Calculated properties

Cu$_{6}$Ni (space group C2/m, #12), (100) surface, slab thickness = 8.4 Å / WC / work function 4.66 eV
NiSi$_{3}$Y (space group Cmmm, #65) / PBE / density of states within about 0.2 eV of the Fermi level 0.270 states/eV per atom
ilmenite-type lithium metaarsenate (space group R$\bar{3}$, #148), (11$\bar{2}$0) surface, slab thickness = 9.6 Å / HSE06@PBE / electron affinity 4.04 eV
Al$_{5}$CuW$_{2}$ (space group P4/mmm, #123), neutral aluminum antisite on the copper site ($\mathrm{Al_{Cu}}$), 32-site supercell / PBEsol / density of states within about 0.4 eV of the Fermi level 0.243 states/eV per atom
RuTe2 (space group Pa-3), (001) surface, 6.4 Å film / r²SCAN / mean distance to the nearest neighbour 2.574 Å / distance between the film's outermost nuclei 4.774 Å / shortest distance between two atoms 2.559 Å
C$_{7}$GeSi$_{6}$Sn$_{2}$ (space group P3m1, #156), phosphorus at the carbon position ($\mathrm{P_{C}}$) (site 5 of 7), x_P = 14.3% / PBE (remark: doubtful) / density of states within about 0.4 eV of the Fermi level 0.199 states/eV per atom
Zr4TeS3Se4, sheet / PET-MAD-S 1.6 (machine-learned potential) (remark: doubtful: the cell and its end members may not have kept one structure) / energy of mixing from ZrSSe and ZrTeSe as such sheets -0.316 meV/atom
Bi$_{3}$PPt$_{2}$ (space group P2$_{1}$, #4) / PET-OMat-S (machine-learned potential) / volume 23.8 Å³ per atom
In3Ga2P4As (space group R3m), (11-20) surface, 6.2 Å film / PBE / ionization energy 5.22 eV
bismuth oxytelluride (Bi$_{2}$O$_{2}$Te) (space group I4/mmm, #139), (101) surface, slab thickness = 7.7 Å / PBE+D4 / ionization energy 4.23 eV
platinum(II) sulfide (PtS) (space group P4$_{2}$/mmc, #131), (101) surface, slab thickness = 12.1 Å / LAK / ionization energy 5.54 eV
S$_{3}$SeTiZr (space group Amm2, #38) / PBE (remark: doubtful: it includes the strain energy of another functional's geometry) / formation energy -1.23 eV per atom
InN$_{3}$Sc$_{2}$ (space group I4/mmm, #139), (110) surface, slab thickness = 6.7 Å / LDA (VWN) / theoretical smallest direct gap 1.355 eV
zirconium carbosulfide MAX phase, boron at the carbon position ($\mathrm{B_{C}}$), substituted fraction x = 1/8 / r²SCAN / lattice constant a 3.436 Å / lattice constant c 12.22 Å / mean distance from the doped site to its 6 nearest neighbours 2.363 Å / change in volume per atom 0.735 %
magnesium telluride (MgTe) (space group P6$_{3}$mc, #186), (10$\bar{1}$0) surface, slab thickness = 12.0 Å / SevenNet-l3i5 (machine-learned potential) / surface energy 0.34 J/m²
PdNiBi2 (space group P-3m1) / MACE-MPA-0 (machine-learned potential) / bulk modulus 80 GPa